Computed values

PET-MAD-S 1.6 (machine-learned potential) run on La3RhSn2Zn3 (No. 189) finished: lowest optical phonon at the zone centre (negative if imaginary) = 63.33 cm⁻¹
rev-vdW-DF2 run on ReS8TaW2 (No. 8) finished: volume = 17.9 Å³ per atom
r2SCAN+rVV10 run on Hf2Se8VZr (No. 12) finished: formation energy = -1.33 eV per atom
WC run on SiC2N4 (Pn-3m) finished: calculated band gap = 4.02 eV